Simulation summary

| formula | system | method | remark | result |
|---|---|---|---|---|
| wz-AlN:Mg,Si with 16.7% Mg and 16.7% Si as percentages of all cation sites | (0001) layer biaxially strained by -2%, one Al32Mg8Si8N48 quasirandom cell, no configurational averaging | r²SCAN+rVV10 | - | cell volume normalized per cation site 20.36 Å3; c/a ratio 1.651; internal parameter u averaged over the cell 0.3763; σin-plane, mean (+ tensile, − compressive) -9.7 GPa |
| Pca2₁ HfO2 with 6.25% Al on cation sites and compensating vacancies on 1.56% of O sites, dopants filling adjacent cation planes perpendicular to the b axis in turn | uniform P → −P switching, O through the cation planes via Pbcm, unstressed Hf30Al2O63 cell | r²SCAN+rVV10 | - | saddle-point volume per cation site 32.31 Å3; calculated energy gap (at the transition state) 3.87 eV |
| titanium-doped HfO2, monoclinic P21/c polymorph, 6.25% cation-site doping | polar-phase (111) in-plane lattice, ε∥ = -2%, this phase in its lowest-energy epitaxial orientation, single quasirandom Hf30Ti2O64 supercell | r²SCAN+rVV10 | the monoclinic phase is strongly distorted | cell volume normalized per cation site 33.88 Å3; σin-plane, mean (+ tensile, − compressive) -4.0 GPa |
| w-GaN with Ca at 12.5% of the metal sites and charge-balancing vacancies at 4.17% of the N sites | zero external stress, single Ga42Ca6N46 SQS cell, concerted ferroelectric switching via layered hexagonal geometry | r²SCAN+rVV10 | - | saddle-point volume per cation site 23.17 Å3; transition-state c/a ratio 1.390; calculated energy gap (at the transition state) 0.51 eV |
| tetragonal (P42/nmc) ZrO2 with La on 6.25% of the cation sites, Ge on 3.12% of the cation sites and compensating vacancies on 1.56% of the O sites | stress-free, one quasi-random Zr29La2GeO63 cell | r²SCAN+rVV10 | - | cell volume normalized per cation site 34.16 Å3 |
| Sc-substituted GaN in the zinc blende structure, with a Sc cation site fraction of 12.5% | σ = 0, single SQS configuration, Ga42Sc6N48 | r²SCAN+rVV10 | - | cell volume normalized per cation site 23.34 Å3 |
| germanium-doped rocksalt Al0.75Sc0.25N, dopant site fraction 12.5%, compensating cation-vacancy site fraction 4.17% | σ = 0, single SQS configuration, Al28Sc12Ge6N48 | r²SCAN+rVV10 | - | cell volume normalized per cation site 18.36 Å3 |
| polar orthorhombic (Pca21) Hf0.25Zr0.75O2 with Ce on 3.12% of the cation sites | zero external stress, single Zr24Hf7CeO64 SQS cell, concerted ferroelectric switching via tetragonal geometry | r²SCAN+rVV10 | - | saddle-point volume per cation site 34.00 Å3; calculated energy gap (at the transition state) 2.63 eV |
| cubic rocksalt (B1) ZnO with 16.7% cadmium substitution on the cation sublattice | σ = 0, single SQS configuration, Zn40Cd8O48 | r²SCAN+rVV10 | - | cell volume normalized per cation site 20.38 Å3 |
| wurtzite AlN with Gd on 8.33% of the cation sites | (0001) film at -3% biaxial strain, one quasi-random Al44Gd4N48 cell | r²SCAN+rVV10 | - | cell volume normalized per cation site 21.01 Å3; c/a ratio 1.671; internal parameter u averaged over the cell 0.3745; σin-plane, mean (+ tensile, − compressive) -13.8 GPa |
| antipolar Pbca-Hf0.5Zr0.5O2 with 6.25% of the host cations replaced by titanium | polar-phase (111) in-plane lattice, ε∥ = -2%, this phase in its lowest-energy epitaxial orientation, single quasirandom Hf15Zr15Ti2O64 supercell | r²SCAN+rVV10 | - | cell volume normalized per cation site 32.28 Å3; σin-plane, mean (+ tensile, − compressive) -7.5 GPa |
| antimony-doped Hf0.5Zr0.5O2 in the polar Pca2_1 phase, Sb on 18.8% of cation sites with compensating V_O on 4.69% of O sites | zero pressure, single Hf13Zr13Sb6O61 SQS realization, lowest switching path found with all atoms free to move independently, 32 f.u. | r²SCAN+rVV10 | - | saddle-point volume per cation site 34.24 Å3; calculated energy gap (at the transition state) 2.75 eV |
| w-GaN:Sc with Sc at 16.7% of cation sites | zero pressure, single Ga40Sc8N48 SQS realization, lowest switching path found with all atoms free to move independently, 48 f.u. | r²SCAN+rVV10 | - | saddle-point volume per cation site 24.06 Å3; transition-state c/a ratio 1.616; calculated energy gap (at the transition state) 2.39 eV |
| wurtzite Zn0.67Mg0.33O with Ga on 12.5% of the cation sites and compensating vacancies on 6.25% of the cation sites | stress-free, one quasi-random Zn23Mg16Ga6O48 cell | r²SCAN+rVV10 | - | cell volume normalized per cation site 23.18 Å3; c/a ratio 1.562; internal parameter u averaged over the cell 0.3981 |
| ZrO2 in the tetragonal P42/nmc structure with Ga replacing 12.5% of the cations, charge-balanced by vacancies on 3.12% of the O sites | polar-phase (111) in-plane lattice, ε∥ = +2%, this phase in its lowest-energy epitaxial orientation, single quasirandom Zr28Ga4O62 supercell | r²SCAN+rVV10 | the tetragonal cell is distorted, and is tetragonal only on average | cell volume normalized per cation site 34.04 Å3; σin-plane, mean (+ tensile, − compressive) 4.1 GPa |
| zinc blende GaN with Ca on 25% of the cation sites and Ti on 25% of the cation sites | stress-free, one quasi-random Ga24Ca12Ti12N48 cell | r²SCAN+rVV10 | - | cell volume normalized per cation site 25.91 Å3 |
| w-AlN:Sc with Sc at 41.7% of cation sites | (0001) film, biaxial strain ε = -2%, one Al28Sc20N48 quasirandom cell, lowest-lying unconstrained +P to −P path found, 48 f.u. | r²SCAN+rVV10 | - | saddle-point volume per cation site 23.40 Å3; transition-state c/a ratio 1.586; calculated energy gap (at the transition state) 3.23 eV |
| P42/nmc tetragonal HfO2 containing 12.5% tellurium on the metal sites | σ = 0, single SQS configuration, Hf28Te4O64 | r²SCAN+rVV10 | the tetragonal cell is distorted, and is tetragonal only on average | cell volume normalized per cation site 34.44 Å3 |
| centrosymmetric orthorhombic HfO2 (space group Pbcn) with 6.25% of the cations replaced by Sn and 3.12% of the O sites left vacant without charge compensation | σ = 0, single SQS configuration, Hf30Sn2O62 | r²SCAN+rVV10 | - | cell volume normalized per cation site 36.27 Å3 |
| h-BN-like Al0.67Sc0.33N with 16.7% Ga substitution on the cation sublattice, layers constrained to be planar | film constrained in plane to the (0001) net of the wurtzite phase, equibiaxial strain -3%, alloy modeled by one Al24Sc16Ga8N48 SQS | r²SCAN+rVV10 | - | cell volume normalized per cation site 21.03 Å3; c/a ratio 1.522; σin-plane, mean (+ tensile, − compressive) -42.3 GPa |
| non-polar orthorhombic (Pbcn) HfO2 with Al on 6.25% of the cation sites, Ti on 3.12% of the cation sites and compensating vacancies on 1.56% of the O sites | stress-free, one quasi-random Hf29Al2TiO63 cell | r²SCAN+rVV10 | - | cell volume normalized per cation site 35.55 Å3 |
| non-polar orthorhombic (Pbcn) Hf0.5Zr0.5O2 with Nb on 12.5% of the cation sites and N on 6.25% of the anion sites | stress-free, one quasi-random Hf14Zr14Nb4O60N4 cell | r²SCAN+rVV10 | - | cell volume normalized per cation site 36.40 Å3 |
| lanthanum-doped Hf0.5Zr0.5O2 in the polar Pca2_1 phase, La on 6.25% of cation sites with compensating V_O on 1.56% of O sites | (001) layer biaxially strained by -3%, one Hf15Zr15La2O63 quasirandom cell, no configurational averaging | r²SCAN+rVV10 | - | cell volume normalized per cation site 32.87 Å3; mean polar shift of the anions from ideal fluorite positions 0.310 angstrom; σin-plane, mean (+ tensile, − compressive) -13.3 GPa |
| polar orthorhombic (Pca21) ZrO2 with Ti on 12.5% of the cation sites | σ = 0, single SQS configuration, Zr28Ti4O64 | r²SCAN+rVV10 | - | cell volume normalized per cation site 33.35 Å3; mean polar shift of the anions from ideal fluorite positions 0.268 angstrom |
| ferroelectric Pca21-phase Hf0.5Zr0.5O2 with uncompensated V_O (1.56% of O sites) | σ = 0, single SQS configuration, Hf16Zr16O63 | r²SCAN+rVV10 | - | cell volume normalized per cation site 33.43 Å3; mean polar shift of the anions from ideal fluorite positions 0.296 angstrom |
| w-ZnO:Sr with Sr at 33.3% of cation sites | zero pressure, single Zn32Sr16O48 SQS realization, lowest switching path found with all atoms free to move independently, 48 f.u. | r²SCAN+rVV10 | - | saddle-point volume per cation site 28.50 Å3; transition-state c/a ratio 1.618; calculated energy gap (at the transition state) 1.78 eV |
| scandium-doped Hf0.5Zr0.5O2 in the polar Pca2_1 phase, Sc on 6.25% of cation sites with compensating V_O on 1.56% of O sites | biaxially strained (-3%) (001) film, single Hf15Zr15Sc2O63 SQS, coherent polarization reversal through the tetragonal structure | r²SCAN+rVV10 | - | saddle-point volume per cation site 32.09 Å3; calculated energy gap (at the transition state) 4.33 eV |
| non-polar orthorhombic (Pbcn) HfO2 with Gd on 3.12% of the cation sites and Ta on 3.12% of the cation sites | stress-free, one quasi-random Hf30GdTaO64 cell | r²SCAN+rVV10 | - | cell volume normalized per cation site 36.55 Å3 |
| antipolar Pbca-ZrO2 with 6.25% of the host cations replaced by titanium | polar-phase (001) in-plane lattice, ε∥ = +1%, this phase in its lowest-energy epitaxial orientation, single quasirandom Zr30Ti2O64 supercell | r²SCAN+rVV10 | - | cell volume normalized per cation site 33.63 Å3; σin-plane, mean (+ tensile, − compressive) 3.8 GPa |
| w-AlN:Lu with Lu at 16.7% of cation sites | (0001) layer biaxially strained by 0%, one Al40Lu8N48 quasirandom cell, no configurational averaging | r²SCAN+rVV10 | - | cell volume normalized per cation site 22.48 Å3; c/a ratio 1.574; internal parameter u averaged over the cell 0.3865; σin-plane, mean (+ tensile, − compressive) 0.0 GPa |
| Hf0.5Zr0.5O2 in the polar orthorhombic Pca2_1 structure with La replacing 6.25% and Ce replacing 3.12% of the cations, charge-balanced by vacancies on 1.56% of the O sites | σ = 0, single SQS configuration, Zr15Hf14La2CeO63 | r²SCAN+rVV10 | - | cell volume normalized per cation site 34.43 Å3; mean polar shift of the anions from ideal fluorite positions 0.262 angstrom |
| layered hexagonal (held flat) ZnO with Na on 16.7% of the cation sites and Al on 16.7% of the cation sites | stress-free, one quasi-random Zn32Na8Al8O48 cell | r²SCAN+rVV10 | - | cell volume normalized per cation site 22.38 Å3; c/a ratio 1.252 |